Q: What does DFT-r2SCAN give for the Σ57 (227)[1-10] symmetric tilt grain boundary in CsCl-type NiAl?
A: The shortest Al-Al contact is 2.57 Å, the minimum Al–Ni separation is 2.28 Å and the shortest Ni-Ni contact is 2.42 Å.

Task: estimate the DFT-r2SCAN result for the Σ13 (320)[001] symmetric tilt grain boundary in fcc Al.
Answer: shortest Al-Al contact 2.54 Å